DFT (r2SCAN) gives 119Sn Mössbauer spectroscopy of La2MnRh3Sn4 (P-4m2) a mean isomer shift against CaSnO3 or SnO2 of 1.67 mm/s.

DFT (r2SCAN) predicts that the 119Sn Mössbauer spectrum of MnSn (P6/mmm) has a mean isomer shift against CaSnO3 or SnO2 of 1.97 mm/s.

DFT (r2SCAN) gives 119Sn Mössbauer spectroscopy of MnSn2F11 (C2) a mean isomer shift against CaSnO3 or SnO2 of -0.33 mm/s.

r²SCAN+rVV10 predicts that 119Sn Mössbauer spectroscopy of Sn3AsSe2 (I4/mmm) has a mean isomer shift against CaSnO3 or SnO2 of 3.25 mm/s.

DFT (r2SCAN) predicts that 119Sn Mössbauer spectroscopy of Sr2AgIn3Sn4 (P-4m2) has a mean isomer shift against CaSnO3 or SnO2 of 2.22 mm/s.

DFT (r2SCAN) gives 119Sn Mössbauer spectroscopy of VPd15Sn4 (P4/mmm) a mean isomer shift against CaSnO3 or SnO2 of 1.70 mm/s.

DFT (r2SCAN) predicts that 119Sn Mössbauer spectroscopy of Sr2AgSn2 (C2/m) has a mean isomer shift against CaSnO3 or SnO2 of 1.97 mm/s.

DFT (r2SCAN) predicts that the 119Sn Mössbauer spectrum of La3Ag4Sn4 (Immm) has a mean isomer shift against CaSnO3 or SnO2 of 1.81 mm/s.

DFT (r2SCAN) gives 119Sn Mössbauer spectroscopy of Pr3Co4Sn13 (Pm-3n) a mean isomer shift against CaSnO3 or SnO2 of 2.17 mm/s.

DFT (r2SCAN) predicts that 119Sn Mössbauer spectroscopy of Rb3AuSn4 (Pmmn) has a mean isomer shift against CaSnO3 or SnO2 of 2.32 mm/s.

r²SCAN+rVV10 predicts that the 119Sn Mössbauer spectrum of SrSn3S4 (Pm) has a mean isomer shift against CaSnO3 or SnO2 of 3.23 mm/s.

DFT (r2SCAN) gives 119Sn Mössbauer spectroscopy of Ca2Pd3PtSn4 (P-4m2) a mean isomer shift against CaSnO3 or SnO2 of 1.77 mm/s.

r²SCAN+rVV10 gives 119Sn Mössbauer spectroscopy of Sn4TeSe3 (Pm) a mean isomer shift against CaSnO3 or SnO2 of 3.59 mm/s.

DFT (r2SCAN) predicts that 119Sn Mössbauer spectroscopy of Sr9Sn3O2 (P-3m1) has a mean isomer shift against CaSnO3 or SnO2 of 1.75 mm/s.

DFT (r2SCAN) predicts that 119Sn Mössbauer spectroscopy of La2IrPd3Sn4 (P-4m2) has a mean isomer shift against CaSnO3 or SnO2 of 1.70 mm/s.

DFT (r2SCAN) predicts that 119Sn Mössbauer spectroscopy of BaAuSn3 (I4mm) has a mean isomer shift against CaSnO3 or SnO2 of 2.26 mm/s.

DFT (r2SCAN) predicts that 119Sn Mössbauer spectroscopy of Mg5SnO4(BO3)2 (C2/m) has a mean isomer shift against CaSnO3 or SnO2 of 0.19 mm/s.

DFT (r2SCAN) gives the 119Sn Mössbauer spectrum of Y3Pd4Sn4 (Immm) a mean isomer shift against CaSnO3 or SnO2 of 1.70 mm/s.

DFT (r2SCAN) predicts that the 119Sn Mössbauer spectrum of Ba2PdCuSn4 (Amm2) has a mean isomer shift against CaSnO3 or SnO2 of 2.06 mm/s.

DFT (r2SCAN) gives the 119Sn Mössbauer spectrum of Sn(AsO4)(OH) (P-1) a mean isomer shift against CaSnO3 or SnO2 of -0.09 mm/s.

DFT (r2SCAN) gives 119Sn Mössbauer spectroscopy of U2In3Sn3 (Pmmm) a mean isomer shift against CaSnO3 or SnO2 of 2.25 mm/s.

DFT (r2SCAN) predicts that 119Sn Mössbauer spectroscopy of alpha-Co3Sn2 has a mean isomer shift against CaSnO3 or SnO2 of 1.64 mm/s.

r²SCAN+rVV10 gives the 119Sn Mössbauer spectrum of Sn2TeSe (R3m) a mean isomer shift against CaSnO3 or SnO2 of 3.43 mm/s.

DFT (r2SCAN) predicts that 119Sn Mössbauer spectroscopy of Ba2GaSn3 (Pmm2) has a mean isomer shift against CaSnO3 or SnO2 of 2.12 mm/s.

r²SCAN+rVV10 gives the 119Sn Mössbauer spectrum of AuSn4Sb2 (C2/m) a mean isomer shift against CaSnO3 or SnO2 of 2.50 mm/s.

DFT (r2SCAN) predicts that 119Sn Mössbauer spectroscopy of Sr2Zn4AlSn3 (P-4m2) has a mean isomer shift against CaSnO3 or SnO2 of 1.84 mm/s.

DFT (r2SCAN) predicts that 119Sn Mössbauer spectroscopy of Ca2Pt2ZnSn3 (Cm) has a mean isomer shift against CaSnO3 or SnO2 of 1.84 mm/s.

r²SCAN+rVV10 predicts that 119Sn Mössbauer spectroscopy of CdSn5Br12 (C2/m) has a mean isomer shift against CaSnO3 or SnO2 of 4.27 mm/s.

DFT (r2SCAN) gives the 119Sn Mössbauer spectrum of Sr2Cu3InSn4 (P-4m2) a mean isomer shift against CaSnO3 or SnO2 of 1.94 mm/s.

DFT (r2SCAN) gives 119Sn Mössbauer spectroscopy of La2PtCuSn4 (Amm2) a mean isomer shift against CaSnO3 or SnO2 of 1.80 mm/s.

DFT (r2SCAN) predicts that the 119Sn Mössbauer spectrum of Ba2AgSn3 (Fmmm) has a mean isomer shift against CaSnO3 or SnO2 of 1.94 mm/s.

r²SCAN+rVV10 gives 119Sn Mössbauer spectroscopy of MgSn3Br2Cl6 (C2/m) a mean isomer shift against CaSnO3 or SnO2 of 4.32 mm/s.